r²SCAN+rVV10 run on polar o-phase (Pca21) HfO2 (101) film with 8 layers of metal ions and vacuum on both sides, polar axis [001], NH occupying surface O sites at a coverage of 1 per 36 Å² on each face (remark: not checked against measurements; it may have no barrier to the lower form; only metastable) finished: mean cation Bader charge QB in cation layer 1 from the positively polarised surface = 2.54 e, mean cation Bader charge QB in cation layer 2 from the positively polarised surface = 2.62 e, mean cation Bader charge QB in cation layer 3 from the positively polarised surface = 2.66 e, mean cation Bader charge QB in cation layer 4 from the positively polarised surface = 2.66 e, mean cation Bader charge QB in cation layer 5 from the positively polarised surface = 2.66 e, mean cation Bader charge QB in cation layer 6 from the positively polarised surface = 2.64 e
PBEsol + a Boltzmann size-effect model run on LiRhGa2 (Fm-3m), averaged over orientations, single crystal with fully diffuse surfaces (remark: not checked against measurements; its bulk resistivity comes from a calculation that missed its lab check) finished: 295 K resistivity of a square nanowire, 5 nm × 5 nm cross-section = 31.2 μΩ cm, 295 K resistivity of a square nanowire, 10 nm × 10 nm cross-section = 23.3 μΩ cm, 295 K resistivity of a square nanowire, 20 nm × 20 nm cross-section = 19.5 μΩ cm, 295 K resistivity of a square nanowire, 50 nm × 50 nm cross-section = 17.4 μΩ cm
LAK on r²SCAN geometries run on amorphous In-Ga-Zn oxide (In:Ga:Zn = 1:2:1), O atom (bonded to 1 In, 1 Ga and 1 Zn at 1.84 to 2.07 Å), defect-free, quenched sample 2 (remark: such values missed their lab check; a learned potential made the glass) finished: C_Q(¹⁷O) = 4.46 MHz
harmonic transition-state theory on r²SCAN+rVV10//rev-vdW-DF2 run on MoSi2(10-11) surface reaction PF3* → PF2* + F* (hexagonal crystal structure, Si-terminated slab) (remark: the same calculation in rev-vdW-DF2 missed its lab check on barriers) finished: decadic logarithm of the forward rate coefficient in s⁻¹ at 200 °C = 7.7, decadic logarithm of the forward rate coefficient in s⁻¹ at 300 °C = 8.5, decadic logarithm of the forward rate coefficient in s⁻¹ at 400 °C = 9.1, base-10 logarithm of the reactive sticking coefficient at 300 °C = 0.0
DFT-r2SCAN run on amorphous 2:2:1 indium-gallium-zinc oxide, Ga atom (bonded to 5 O; 2.38 Å from the defect) at interstitial H (charge -1; as a hydroxyl; nearest metals Ga at 2.4 Å, Zn at 2.6 Å, Zn at 2.6 Å, In at 2.8 Å and Ga at 2.9 Å) (remark: not checked against measurements; a learned potential made the glass; it may ionize in a larger cell; metals trap two of the electrons, and in HSE06 such forms are almost never as stable as charge +1; without the cell's charged background, about 0.2 eV higher per unit of positive charge; with the core hole its sign may differ) finished: Ga 1s binding energy shift without final-state effects, relative to the Ga average in the defect-free film = 0.28 eV, initial-state contribution to the Ga 1s binding energy shift, referenced to the same atom with no defect present = 0.12 eV
HSE06-D3(BJ)//r²SCAN+rVV10 with a ωB97M-V cluster correction run on α-cristobalite SiO2(101) with 4.9 single silanols per nm², etch step (*O)3Si(NH2) + H2O(g) → (*O)3Si(OH) + NH3(g) (H2O replacing NH2), 1.63 nm² cell (remark: r2SCAN+rVV10 missed its lab check on barriers) finished: E(TS) − E(adsorbed reactants) = 1.56 eV, ETS (relative to separated reactants) = 0.87 eV, ΔE‡_rev (adsorbed products → TS) = 1.43 eV
RPBE run on Ir (Fm-3m), under a constant hydrostatic pressure of 8 GPa, in tension along [111], other stresses relaxed, stress and strain counted from the hydrostatic state (remark: past the first instability in r2SCAN) finished: true stress σ at a tensile strain of 10% = 43.7 GPa, true stress σ at a tensile strain of 12.5% = 47.8 GPa, true stress σ at a tensile strain of 15% = 49.7 GPa, true stress σ at a tensile strain of 17.5% = 50.4 GPa, true stress σ at a tensile strain of 20% = 50.3 GPa, true stress σ at a tensile strain of 22.5% = 49.1 GPa
DFT-r2SCAN run on Ce-doped monoclinic ZrO2 (P21/c) with 6.25% of cation sites substituted, unstressed, disorder represented by a single Zr30Ce2O64 quasirandom cell (remark: not checked against measurements) finished: ε∞ (mean) = 4.96
RPBE on r²SCAN geometries run on an extra Ag atom in amorphous W2N, relaxed from the largest voids, mean over sites (remark: the same calculation in r2SCAN missed its lab check; a learned potential made the glass; other atoms move most in some hops; the glass settled further at some sites; single hops understate the barrier to diffusion) finished: minimum single-hop barrier = 1.74 eV, dissolution energy at the saddle point of the lowest-barrier hop, relative to bulk Ag = 3.25 eV
DFT-r2SCAN run on titanium silicocarbide (Ti3SiC2) (P6_3/mmc, hexagonal), interstitial Al (Al_{i}) diffusion finished: q_Bader(Al) at the transition state = 0.95 e, local magnetic moment on Al in the transition state = 0.0 μ_B, V_rel (saddle point) = 12.9 Å³, shortest Al–Si separation in the transition-state geometry = 2.37 Å, shortest Al–Ti separation in the transition-state geometry = 2.67 Å
TASK run on C dangling bond (backed by three Si, a C adatom over a second-layer C) with added H near the interface of SiO2 on the polar faces of 4H-SiC (model 2), 0.4 Å into a-SiO2 from interface 1 (a-SiO2 on Si-face (0001) 4H-SiC) (remark: one site in one model; shallow levels aren't counted; a lower structure may be missing; the defect moves or rebonds away from this site) finished: stable charge state at the VBM of 4H-SiC = 2 e, stable charge q for a Fermi energy at the 4H-SiC conduction-band edge = 0.00 e
rev-vdW-DF2 run on bare m-ZrO2(-111) surface, ordered monolayer of the thiol C2H6S (R-SH → RS* + H*, R = ethyl, H* on a surface anion), coverage 4.51 molecules nm⁻², 2 per surface cell (remark: not checked against measurements; protons moved, so the layer isn't quite the equation's product) finished: reaction energy per molecule relative to the uncoated surface and gas-phase molecules (negative = favorable) = -1.21 eV, reaction energy per unit area relative to the uncoated surface and gas-phase molecules (negative = favorable) = -5.4 eV/nm²
ωB97M-V without VV10//ωB97X-D3(BJ) run on gaseous GaMe2Et, name: ethyldimethylgallium (remark: not checked against measurements) finished: static isotropic electronic polarizability α_iso = 12.1 Å³
PBEsol on rescaled r²SCAN geometries run on RuAl (Pm-3m), interstitial S, under 1 bar of S2, if no compound forms (remark: not checked against measurements) finished: log₁₀ solubility of S (S/host atomic ratio) at 100 °C = -31.0, log₁₀ solubility of S (S/host atomic ratio) at 400 °C = -19.5, log₁₀ solubility of S (S/host atomic ratio) at 800 °C = -14.1
r²SCAN+rVV10//rev-vdW-DF2 run on surface reaction between MoO2Cl2* and AlH3* giving AlH3Cl* and MoO2Cl* on molybdenum (110) (remark: this method puts whole depositions too far uphill; a bond is so stretched that an adsorbate may be little more than its pieces) finished: energy change of the surface reaction, each species adsorbed on its own = 0.07 eV
transition-state theory on ωB97M-V//r²SCAN+rVV10 run on amorphous Ta2O5 with 4.7 OH/nm², tricarbonyl(2,3-dimethylbutadiene)ruthenium adsorbed, 1.27 nm² surface unit cell (remark: not checked against measurements; one patch of a glass that a learned potential made; the slab has a lower form) finished: Arrhenius activation energy Ea,des for desorption of the intact molecule, T = 250 °C = 1.08 eV, log10 k_des (k_des in s⁻¹) for desorption of the intact molecule at 150 °C = 5.3, log10 k_des (k_des in s⁻¹) for desorption of the intact molecule at 250 °C = 7.8, log10 k_des (k_des in s⁻¹) for desorption of the intact molecule at 350 °C = 9.5, log10 k_des (k_des in s⁻¹) for desorption of the intact molecule at 450 °C = 10.7
DFT-r2SCAN run on amorphous In-Ga-Zn oxide (In:Ga:Zn = 1:3:2), Zn atom (bonded to 4 O; to 5 O without the defect; 2.53 Å from the defect) at an O vacancy (charge 0; the missing O was bonded to 2 In, 1 Ga and 1 Zn; nearest metals In at 1.8 Å, In at 1.9 Å, Ga at 2.2 Å, Zn at 2.5 Å and Ga at 3.6 Å) (remark: such values missed their lab check; a learned potential made the glass) finished: ⁶⁷Zn C_Q = 17.7 MHz, electric field gradient asymmetry parameter = 0.63
rev-vdW-DF2 run on surface reaction cyclo[CH(O)CHCHCHCH](ads) → Cp(ads) + O(ads) on Ru(0001) (remark: this method missed its lab check) finished: barrier height from the adsorbed reactant to the transition state = 0.23 eV
PBEsol ΔSCF on r²SCAN+rVV10 geometries run on amorphous Al2O3 with 7.2 OH groups/nm², C atom (in C2H6In; bonded to 3 H and In; one of 2 alike) of reacted InMe3 (split into C2H6In (on O) and CH3 (on Al)), adsorption density 0.90 nm⁻² (remark: not checked against measurements; one small patch, and a learned potential made the glass; the surface is metastable, as it has a lower form; other products may be lower) finished: ΔBE(C 1s) vs. C bonded to 3 H and In in InMe3(g) = -0.87 eV
r²SCAN ΔSCF run on aluminum nitride (AlN), pair made of a C substitutional on N and an O substitutional on N (C_{N}–O_{N}), charge 0, atom: C with 4 Al at 1.88 to 1.90 Å, part of the defect (remark: such values missed their lab check) finished: C 1s BE shift referenced to the carbon-on-nitrogen defect with charge -1 = 0.64 eV, initial-state term of ΔEB(C 1s) (reference: C on the N site, defect charge -1) = 0.64 eV, core-hole screening contribution to the C 1s binding-energy shift with respect to substitutional C_N with charge -1 = 0.00 eV
HSE06 on r²SCAN geometries run on a-InGaZnO4 at a low density of 5.24 g/cm³, H atom (neighbours Zn at 1.73 Å (which has 3 O), Zn at 1.78 Å (3 O); nearest O at 2.88 and 2.93 Å) at interstitial H (charge -1; as H on metal; nearest metals Zn at 1.7 Å, Zn at 1.8 Å, Zn at 3.5 Å, Ga at 3.6 Å and In at 3.7 Å) (remark: such values missed their lab check, which had only other elements; a learned potential made the glass; usually not the lowest form at this charge; includes a lasting rearrangement of the glass) finished: ²H C_Q = 0.066 MHz, electric field gradient asymmetry parameter = 0.08
DD-RSH-CAM run on gallium(III) arsenide (GaAs), Rh substitutional on Ga (Rh_{Ga}) (remark: unreliable, as a larger cell changes the relaxation energy greatly) finished: ⟨ħω⟩ (e⁻ capture, initial q = +1) = 17 meV
PBE0-D3(BJ)//ωB97X-D3(BJ) run on the gas-phase dissociative electron attachment e⁻ + SiMe2(OSiH3) → SiMe(OSiH3) + CH3⁻ (remark: not checked against measurements) finished: thermodynamic energy threshold E_thr at 0 K = 2.53 eV
RPBE on rescaled r²SCAN geometries run on molybdenum phosphide (MoP) (P-6m2, hexagonal), free-standing (10-10) slab, 1.12 nm thick,, 8-atomic-layer slab, asymmetrically terminated, topmost layer P, 300 K, J ∥ [1-210] (remark: not checked against measurements) finished: G_ball/W (ΔEF = -0.2 eV) = 7.71 G₀/nm, G_ball/W (ΔEF = -0.1 eV) = 7.71 G₀/nm, G_ball/W (ΔEF = +0.1 eV) = 7.30 G₀/nm, G_ball/W (ΔEF = +0.2 eV) = 6.90 G₀/nm
DFT-r2SCAN run on 4H-silicon carbide, W in an interstitial position (W_{i}), lowest-energy configuration for each charge state (remark: not checked against measurements) finished: minimum principal component of the elastic dipole tensor, charge state +1, Fermi level at the valence band maximum (positive for expansion) = 10.3 eV, intermediate principal double-force moment of the defect (elastic dipole, positive = expansive), charge +1, Fermi level at the top of the valence band = 28.3 eV, maximum principal elastic dipole, charge +1, EF − E_VBM = 0 (positive for expansion) = 28.3 eV
HSE06 on r²SCAN+rVV10 geometries run on Mg/Ti co-doped rocksalt GaN with 4.17% Mg and 4.17% Ti on the cation sites, unstressed, disorder represented by a single Ga44Mg2Ti2N48 quasirandom cell (remark: not checked against measurements) finished: valence band offset relative to the wurtzite phase (anion-aligned) = 0.20 eV, conduction band edge position relative to the wurtzite conduction band edge, aligned at the anions = -1.04 eV
RPBE on rescaled PBEsol geometries run on cobalt (Co) (Fm-3m, cubic) (remark: not checked against measurements) finished: ballistic conductance per cross-sectional area of the bulk crystal for [1-21] transport at 300 K = 1.60 ×10¹⁵ S/m²
DFT (LDA) run on NbOI2-structured monolayer NbOCl2, biaxial strain of +1%, optimized from a polar starting geometry (remark: not checked against measurements) finished: 2D stress along the metal-oxygen chain axis (positive if tensile) = 1.28 N/m, 2D stress along the halogen-bridged axis (positive if tensile) = 0.72 N/m
DFT-HSE06 run on zinc-blende Si0.5Ge0.5, pair made of a B substitutional on Ge and H in an interstitial position (B_{Ge}–H_{i}), an ordered alloy, charge -1, spin 1/2, about C3v symmetry, nucleus: Si with 4 Ge at 2.39 to 2.41 Å, 3.71 Å from the atom with the most spin, mean of 3 alike (remark: this charge is never the stable one; probably depends on the cell's size; the isotropic part lacks core polarization) finished: ²⁹Si Fermi contact term = -34.2 MHz, axial spin-dipolar term b of the ²⁹Si A-tensor (A∥ = a_iso + 2b) = -1.24 MHz
r²SCAN+rVV10 run on fluorinated (-111)-oriented slab of monoclinic ZrO2 with 18.0 × 10¹⁴ fluorine atoms per cm², reaction Zr* + 4 F* + 4 SiCl4(g) → Zr vacancy + ZrCl4(g) + 4 SiFCl3(g) at a top Zr atom (originally bonded to already come out onto the surface, 6.4 Å from its site, and has 6 F), on a reconstructed surface, cell area 1.33 nm² (remark: this method missed its lab check on which materials etch; the surface has many rebuilt forms, and lower ones may exist; the surface is metastable, as it has a lower form) finished: overall reaction energy per removed atom = 1.14 eV
rev-vdW-DF2 run on the reaction AlH3I* → AlH2I* + H* on Cu(111) (remark: the path may not begin at the reactant's pose; the saddle is mainly another motion than the bond's breaking) finished: aluminum-hydrogen distance in the activated complex (bond being broken) = 2.02 Å, ν‡ (magnitude of the imaginary frequency, fixed slab) = 6 cm-1, total net Bader charge of the adsorbed species in the TS geometry = -0.03 e, zero-point energy correction to the forward activation energy = -0.01 eV
ωB97X-D3(BJ) run on gaseous SnHBr3⁻, doublet, anion of: tribromohydridotin finished: Hirshfeld partial charge on tin = 0.23 e, Hirshfeld partial charge on hydrogen = -0.11 e, Hirshfeld charge q(Br) per atom = -0.37 e, integrated spin density on the Sn atom (Hirshfeld partitioning) = 0.41, integrated spin density on the H atom (Hirshfeld partitioning) = 0.05, Hirshfeld ρs per Br atom = 0.18